{"formula": "H-covered Si(001)-2×1, strained by −3.0% in its plane", "case": "neutral S atom on Si's site, 2.22 nm² cell", "xc": "r2SCAN+rVV10", "remark": "a carrier lies partly on the slab's underside; includes a rearrangement of the surface", "change in the cell's outward dipole (with S in the top atomic layer, from the slab with S in the ninth atomic layer) [e Å]": -0.04, "change in the cell's outward dipole (with S in the second atomic layer, from the slab with S in the ninth atomic layer) [e Å]": -0.23, "change in the cell's outward dipole (with S in the third atomic layer (under a dimer row), from the slab with S in the ninth atomic layer) [e Å]": -0.20}
{"formula": "clean AlN(11-20) surface", "case": "reaction AlCl3(g) → AlCl2* + Cl* (dissociative adsorption; AlCl2 goes to the N atom and Cl to the Al atom) at two bonded surface atoms (bare Al and bare N), simulation cell of area 1.07 nm²", "xc": "r2SCAN+rVV10", "Δμz (outward), adsorbed-product state minus pre-step surface [e Å]": -0.44}
{"formula": "diamond(100)(2×1) with a single H on every dimer atom", "case": "etch step (*C)2(*CH)CH + HCl(g) → (*C)2(*CH)CCl + H2(g) (HCl replacing H), in-plane cell area of 1.01 nm²", "xc": "r2SCAN+rVV10", "Δμ⊥ per cell (initial surface → TS, outward positive) [e Å]": -1.33, "Hirshfeld atomic charge q(C) of the reacting atom at the TS [e]": 0.13, "Hirshfeld atomic charge q(Cl) of the reacting atom at the TS [e]": -0.41, "outward surface dipole change per cell from before to after the step, with any gas-phase product removed [e Å]": -0.23}
{"formula": "uncovered GaN (10-10) crystal face", "case": "etch step CHF3(g) → CF2 (near the surface, with no covalent bond to it) + F (on 1 Ga) + H (on 1 N) (CHF3 breaking its C-F bond), in-plane cell area of 0.99 nm²", "xc": "r2SCAN+rVV10", "remark": "other bonds change too", "Δμ⊥ per cell (initial surface → TS, outward positive) [e Å]": -0.15}
{"formula": "β-Si3N4(0001) with a mixed termination of 6.0 OH nm⁻² and 6.0 NH nm⁻²", "case": "etch step (*N)2(*NH)Si(OH) + HF(g) + NH3(g) → (*N)2(*NH)SiF + H2O(g) + NH3(g) (HF replacing OH, with NH3 as the proton's relay), in-plane cell area of 1.50 nm²", "xc": "r2SCAN+rVV10", "remark": "the surface is metastable, as it has a lower form", "outward surface dipole change per cell from before to after the step, with any gas-phase product removed [e Å]": 0.05}
{"formula": "H-covered Si(001)-2×1", "case": "reaction GeH3SiH3(g) + H* → GeH3* + SiH4(g) (exchange with a surface group; the molecule's Ge atom gives one of its own H atoms to the leaving group, and takes the surface's) at a surface Si atom, 2.36 nm² cell", "xc": "r2SCAN+rVV10", "outward dipole moment change Δμ per cell after the reaction step, relative to the surface before it, excluding any gas-phase product [e Å]": -0.01}
{"formula": "Si0.5Ge0.5(100), with OH on each dimer's Si and H on its Ge, on alternate sides of the row", "case": "etch step (*Ge)2(*GeH)Si(OH) + HF(g) + HF(g) → (*Ge)2SiF(OH) + *GeH2 + HF(g) (HF breaking the Si-Ge dimer bond, with a second HF as the proton's relay), at the Si that starts bonded to O at 1.66, Ge at 2.39, Ge at 2.39 and Ge at 2.46 Å, whose 2.46 Å bond breaks, 1.22 nm² cell", "xc": "r2SCAN+rVV10", "remark": "one random arrangement of the alloy", "outward surface dipole change per cell from before to after the step, with any gas-phase product removed [e Å]": -0.02}
{"formula": "hydroxylated bixbyite In2O3(111), with 3.4 bridging OH per nm²", "case": "reaction O-H* + SiH2Cl2 → O-SiH2Cl* + HCl (first ligand exchange), 1.78 nm² cell", "xc": "r2SCAN+rVV10", "remark": "the saddle covers only part of the step", "Δμ⊥ per cell (TS minus unreacted surface, positive toward vacuum) [e Å]": -1.02}
{"formula": "H/Ge(100)-(2×1) with H-Ge-Ge-H dimers", "case": "etch step Br2(g) → Br (on a further H) + Br (on the site's own Ge and its neighbour Ge), with the surface's Ge-Ge (the named bond) and Ge-H parted, which frees HBr (the first reaction of Br2 near the Ge-Ge dimer bond of (*Ge)2(*GeH)GeBr), in-plane cell area of 1.28 nm²", "xc": "r2SCAN+rVV10", "Δμ⊥ per cell (initial surface → TS, outward positive) [e Å]": -0.38, "Hirshfeld atomic charge q(Ge) of the reacting atom at the TS [e]": 0.07, "outward dipole moment of the cell with the products adsorbed, relative to the unreacted surface [e Å]": -0.30}
{"formula": "clean Al-adatom-reconstructed AlN(0001)-2×2", "case": "neutral Sb atom on N's site, simulation cell of area 1.00 nm²", "xc": "r2SCAN+rVV10", "remark": "includes a rearrangement of the surface", "change in the cell's outward dipole (with Sb in the second atomic layer, from the slab with Sb in the sixth atomic layer) [e Å]": -0.46, "change in the cell's outward dipole (with Sb in the fourth atomic layer, from the slab with Sb in the sixth atomic layer) [e Å]": -0.11}
{"formula": "hydroxylated α-Al2O3(0001) (15.3 bridging OH nm⁻²)", "case": "reaction O-H* + WCl6 → O-WCl5* + HCl (first ligand exchange), simulation cell of area 1.37 nm²", "xc": "r2SCAN+rVV10", "remark": "the saddle covers only a later part of the step", "Δμ⊥ per cell (TS minus unreacted surface, positive toward vacuum) [e Å]": -1.74}
{"formula": "wurtzite-structure ZnO(0001) fluorinated with 5.6 bridging F/nm²", "case": "etch step *ZnF + *O + HF(g) + HF(g) → *ZnF-F + *O-H + HF(g), where F is shared with Zn and Zn (HF splitting its H-F bond over ZnF and O, with a second HF as the proton's relay), site with one O having initial d(O–Zn) = 1.95, 2.01, 2.04, 2.05 Å, cell area 1.08 nm²", "xc": "r2SCAN+rVV10", "remark": "the polar slab has an unscreened field", "outward surface dipole change per cell from before to after the step, with any gas-phase product removed [e Å]": -0.06}